With DFT-PBEsol, we obtain for tetragonal PbHfO$_3$ [P4mm] a lowest ω$_{opt}$(Γ) (< 0 if imaginary) of -53.56 cm-1, an ε$_∞$ (isotropic average) of 6.117, a long-wavelength index of refraction (isotropic average) of 2.473 and a birefringence (n$_e$ − n$_o$) of -0.075.

Calculations on tetragonal IrCoAl$_2$ [P4/mmm] with MACE-MPA-0 (machine-learned potential) yield a lowest ω$_{opt}$(Γ) (< 0 if imaginary) of 138.3 cm-1.

With PET-OMat-S (machine-learned potential), we obtain for monoclinic RuNi$_3$Si$_4$ [Pm] a lowest ω$_{opt}$(Γ) (< 0 if imaginary) of 137.9 cm-1.

Calculations on hexagonal WS$_2$ [P6$_3$/mmc] (+1% isotropic strain within the (0001) plane) with PBE+D3(BJ) yield a lowest ω$_{opt}$(Γ) (< 0 if imaginary) of 28.49 cm-1 and an ε$_∞$ (isotropic average) of 11.74. When unstrained WS2 (3R, R3m) is measured, the electronic permittivity is 6.8 (along c, 77 K, derived from reflectance at 0.83 um, liquid-nitrogen temperature).

With DFT-PBEsol, we obtain for orthorhombic ordered Hf$_{0.25}$Ti$_{0.75}$O$_2$ [C222] a lowest ω$_{opt}$(Γ) (< 0 if imaginary) of 76.58 cm-1, an ε$_∞$ (isotropic average) of 5.977 and a long-wavelength index of refraction (isotropic average) of 2.445.

Calculations on a nanosheet of WSSe with MACE-MPA-0 (machine-learned potential) yield a lowest ω$_{opt}$(Γ) (< 0 if imaginary) of 176.4 cm-1.

With MACE-MPA-0 (machine-learned potential), we obtain for rhombohedral ZrC [R3m] a lowest ω$_{opt}$(Γ) (< 0 if imaginary) of 78.77 cm-1.

Calculations on monoclinic ordered Al$_{1.5}$Ga$_{0.5}$O$_3$ [Cm] (+4.5% isotropic strain within the (010) plane) with PET-OMAD-S (machine-learned potential) yield a lowest ω$_{opt}$(Γ) (< 0 if imaginary) of 147.7 cm-1.

With DFT-PBEsol, we obtain for tetragonal Ga$_3$SbAs$_2$ [I-4m2] a lowest ω$_{opt}$(Γ) (< 0 if imaginary) of 57.77 cm-1.

Calculations on 1T-HfSe$_2$ [P-3m1] (+1.6% uniaxial strain parallel to [11-20]) with DFT (LDA) yield a lowest ω$_{opt}$(Γ) (< 0 if imaginary) of 96.53 cm-1.

With PET-OMat-S (machine-learned potential), we obtain for orthorhombic CoMoSi$_4$ [Cmmm] a lowest ω$_{opt}$(Γ) (< 0 if imaginary) of -160.7 cm-1.

With PBE+D3(BJ), we obtain for tetragonal LaAlSe$_3$ [I-4m2] a lowest ω$_{opt}$(Γ) (< 0 if imaginary) of 12.41 cm-1.